DFT results

O$_{2}$PbTi (No. 63)
functional: r2SCAN+U+rVV10
magnetic moment: 0.00 μ_B/atom

FeIr2B (P-6m2)
functional: DFT (r2SCAN)
magnetic moment: 0.83 μ_B/atom

Cu$_{2}$Ga$_{3}$ (No. 123)
functional: DFT (r2SCAN)
magnetic moment: 0.00 μ_B/atom

Li$_{2}$Nb$_{3}$O$_{3}$ (No. 38)
functional: DFT (r2SCAN)
magnetic moment: 0.00 μ_B/atom

MnNb$_{6}$Pd (No. 200)
functional: DFT (r2SCAN)
magnetic moment: 0.00 μ_B/atom

ScRh3Ge (Pnma)
functional: DFT (r2SCAN)
magnetic moment: 0.00 μ_B/atom

Fe$_{4}$O$_{7}$Sr (No. 162)
functional: r2SCAN+U
magnetic moment: 0.00 μ_B/atom

MoNb$_{2}$O$_{6}$ (No. 14)
functional: DFT (r2SCAN)
magnetic moment: 0.00 μ_B/atom

MgSe$_{3}$Ti$_{2}$ (No. 194)
functional: DFT (r2SCAN)
magnetic moment: 0.00 μ_B/atom

(AsF3)(BF3) (P1)
functional: r2SCAN+rVV10
magnetic moment: 0.00 μ_B/atom

Mo$_{5}$P$_{3}$ (No. 176)
functional: r2SCAN+rVV10
magnetic moment: 0.00 μ_B/atom

AgCaF$_{5}$Sr (No. 129)
functional: DFT (r2SCAN)
magnetic moment: 0.00 μ_B/atom

AlBF$_{2}$Mg$_{2}$O$_{4}$ (No. 62)
functional: DFT (r2SCAN)
magnetic moment: 0.00 μ_B/atom

Ge$_{3}$InN$_{5}$ (No. 9)
functional: DFT (r2SCAN)
magnetic moment: 0.00 μ_B/atom

Co$_{2}$MgMnO$_{4}$ (No. 6)
functional: r2SCAN+U
magnetic moment: 0.12 μ_B/atom

Ca$_{2}$O$_{5}$Ru (No. 19)
functional: DFT (r2SCAN)
remark: the magnetic order is undecided
magnetic moment: 0.25 μ_B/atom